Calculated properties

- orthorhombic Cu3SbS4 (Pmn21): r²SCAN crystal density 4.73 g/cc, energy above the convex hull of competing phases 21 meV/atom, crystal binding energy relative to isolated atoms 3.56 eV per atom; vs experiment: Cu3SbS4 (famatinite, I-42m): density = 4.687 g/cm³ (299 K, X-ray density)
- CuPt-type In0.5Ga0.5P: r²SCAN crystal density 4.45 g/cc, energy above the convex hull of competing phases 42 meV/atom, crystal binding energy relative to isolated atoms 3.41 eV per atom
- Ag24RuSb7O32 (P1): r²SCAN crystal density 7.59 g/cc, energy above the convex hull of competing phases 5 meV/atom, crystal binding energy relative to isolated atoms 3.62 eV per atom
- tetragonal Cu2As (P4/nmm): r²SCAN crystal density 8.00 g/cc, energy above the convex hull of competing phases 16 meV/atom, crystal binding energy relative to isolated atoms 3.54 eV per atom, DOS at the Fermi level 0.32 per eV per atom
- hexagonal Mn2Fe3Ge (P63/mmc): r²SCAN crystal density 7.32 g/cc, energy above the convex hull of competing phases 77 meV/atom, crystal binding energy relative to isolated atoms 4.08 eV per atom, DOS at the Fermi level 0.51 per eV per atom
- La6MoO12 (R-3): r²SCAN+U crystal density 6.12 g/cc, energy above the convex hull of competing phases 5 meV/atom
- rhombohedral Li6AuSn (R-3m): r²SCAN+rVV10 crystal density 4.51 g/cc, energy above the convex hull of competing phases 15 meV/atom, crystal binding energy relative to isolated atoms 2.52 eV per atom, DOS at the Fermi level 0.25 per eV per atom
- rhombohedral TlHoTe2 (R-3m): r²SCAN+rVV10 crystal density 7.70 g/cc, energy above the convex hull of competing phases -52 meV/atom; vs experiment: density = 7.48 g/cm³ (α-NaFeO2 type, X-ray density)
- TaNbN (P3m1): r²SCAN crystal density 11.80 g/cc, crystal binding energy relative to isolated atoms 7.32 eV per atom, DOS at the Fermi level 0.382 per eV per atom
- trigonal BiInTeO6 (P-31c): r²SCAN crystal density 7.32 g/cc, energy above the convex hull of competing phases 22 meV/atom, crystal binding energy relative to isolated atoms 4.07 eV per atom
- monoclinic Mg2CdTeSe2 (Cc): r²SCAN+rVV10 crystal density 4.28 g/cc, energy above the convex hull of competing phases 63 meV/atom, crystal binding energy relative to isolated atoms 3.24 eV per atom
- stannite Cu2ZnSnS4: r²SCAN+rVV10 crystal density 4.66 g/cc, energy above the convex hull of competing phases 7 meV/atom, crystal binding energy relative to isolated atoms 3.77 eV per atom; vs experiment: density = 4.54 g/cm³ (kesterite, powder, measured density, not X-ray, direct density measurement)